Al2O3/cation-terminated In0.5Ga0.5As(001), Ga atom (bonded to 1 O at 1.83 Å and 2 As at 2.40 to 2.49 Å; 0.0 Å from the defect's centre; 0.8 Å into the In0.5Ga0.5As from the interface) at a Ga dangling bond (backed by two As and one O) (charge +1; 0.8 Å into the In0.5Ga0.5As from the interface) in a stack by HSE06 ΔSCF (remark: atoms' shifts narrowly missed their lab check; one small model of the interface; the alloy is an ordered stand-in) -> Ga 2p core-level shift relative to the same atom in the defect-free structure 1.22 eV
amorphous In-Ga oxide (In:Ga = 1:2), Ga atom (with a share of the trapped electrons; neighbours O at 1.86, 1.88 and 1.90 Å; nearest metal In at 2.50 Å; 2.56 Å from the defect) at interstitial H (charge -1; as a hydroxyl; nearest metals Ga at 2.3 Å, Ga at 2.4 Å, Ga at 2.6 Å, Ga at 3.0 Å and In at 3.3 Å) by LAK ΔSCF on r2SCAN geometries (remark: not checked against measurements; a learned potential made the glass; metals trap two of the electrons, and in HSE06 such forms are almost never as stable as charge +1; without the cell's charged background, about 0.2 eV higher per unit of positive charge) -> core-electron binding energy shift ΔCEBE of Ga 2p from the Ga mean in the defect-free film -0.22 eV
InGaZnO4 in the amorphous phase, Ga atom (with a share of the trapped electrons; neighbours O at 1.86, 1.91 and 1.95 Å; nearest metal Ga at 2.54 Å; 1.65 Å from the defect) at an O vacancy holding one H (charge -1; as H on metal; the missing O was bonded to 1 In and 2 Ga; nearest metals Ga at 1.7 Å, Ga at 1.8 Å, In at 2.4 Å, Zn at 2.8 Å and Zn at 3.2 Å) by LAK ΔSCF on r2SCAN geometries (remark: not checked against measurements; a learned potential made the glass; metals trap two of the electrons, and in HSE06 such forms are almost never as stable as charge +1; without the cell's charged background, about 0.2 eV higher per unit of positive charge) -> core-electron binding energy shift ΔCEBE of Ga 2p from the Ga mean in the defect-free film -0.72 eV
amorphous Ga-Zn mixed oxide with a molar Ga-to-Zn ratio of 1:2, Ga atom (neighbours O at 1.74, 1.76 and 1.79 Å; nearest metal Zn at 3.02 Å; 2.45 Å from the defect) at an O vacancy (charge +2; the missing O was bonded to 1 Ga and 2 Zn; nearest metals Zn at 2.4 Å, Ga at 2.4 Å, Zn at 3.0 Å, Zn at 3.2 Å and Zn at 3.5 Å) by r2SCAN ΔSCF (remark: not checked against measurements; a learned potential made the glass; without the cell's charged background, about 0.2 eV higher per unit of positive charge) -> core-electron binding energy shift ΔCEBE of Ga 2p from the Ga mean in the defect-free film 0.70 eV
amorphous oxide with a metal composition of In:Ga:Zn = 1:1:2, metal with a share of the trapped electrons at interstitial H (charge -1; with two electrons trapped on metals) by LAK ΔSCF on r2SCAN geometries (remark: not checked against measurements; a learned potential made the glass; without the cell's charged background, about 0.2 eV higher per unit of positive charge; some sites may ionize in a larger cell; some sites aren't minima in HSE06; most sites include a lasting rearrangement of the glass; most sites are probably less stable than at charge +1) -> Ga 2p BE shift vs. the defect-free film's Ga mean (average of 8 Ga sites) -0.62 eV, ΔEB(Ga 2p) relative to the Ga average in the defect-free film (minimum of 8 Ga sites) -0.75 eV, shift in Ga 2p core-electron binding energy (ΔCEBE) from the Ga average of the film without defects, maximum of 8 gallium sites -0.54 eV
amorphous oxide with a metal composition of In:Ga:Zn = 3:2:1, Ga atom (with a share of the trapped electrons; neighbours O at 1.86, 1.89 and 1.95 Å; nearest metal Zn at 2.71 Å; 1.67 Å from the defect) at an O vacancy (charge 0; the missing O was bonded to 2 In, 1 Ga and 1 Zn; nearest metals Zn at 1.5 Å, Ga at 1.7 Å, In at 2.2 Å, In at 2.7 Å and In at 3.2 Å) by HSE06 ΔSCF on r2SCAN geometries (remark: not checked against measurements; a learned potential made the glass) -> core-electron binding energy shift ΔCEBE of Ga 2p from the Ga mean in the defect-free film -0.43 eV
amorphous Ga-Zn mixed oxide with a molar Ga-to-Zn ratio of 5:1, Ga atom (neighbours O at 1.83, 1.83 and 1.88 Å; H at 1.62 and 2.17 Å; nearest metal Ga at 3.05 Å; 1.62 Å from the defect) at an O vacancy holding two H (charge 0; as two H on metals; the missing O was bonded to 3 Ga; nearest metals Ga at 1.7 Å, Ga at 1.9 Å, Ga at 2.3 Å, Ga at 3.3 Å and Ga at 3.4 Å) by r2SCAN ΔSCF (remark: not checked against measurements; a learned potential made the glass) -> core-electron binding energy shift ΔCEBE of Ga 2p from the Ga mean in the defect-free film 0.23 eV
alpha-aluminum(III) oxide, gallium atom occupying an aluminum lattice site neighboring a germanium atom occupying an aluminum lattice site (Ga_{Al}–Ge_{Al}), charge +1, atom: Ga with 6 O at 1.87 to 2.10 Å, part of the defect by r2SCAN ΔSCF (remark: such values missed their lab check, which had only other elements) -> Ga 2p binding energy minus that of gallium substituting for aluminum in charge state 0 0.60 eV, Ga 2p initial-state CLS vs. Ga_Al (q = 0) 0.63 eV, final-state component of the Ga 2p CLS (vs. Ga_Al with q = 0) -0.03 eV